| Crystal | Symmetry | Functional | Result |
|---|---|---|---|
| indium tin sulfide In2SnS5 | P1 | B1WC | theoretical E_g 2.4 eV |
| Ga3AgAs2Se2 | P-4m2 | PBEsol | mean atomic volume 24 A^3/atom |
| titanium tantalum germanide TiTaGe | P4/nmm | HSE06 | ΔE_f -0.5 eV/atom |
| Li7O2Cl3 | I4/mmm | WC | mean atomic volume 13 A^3/atom |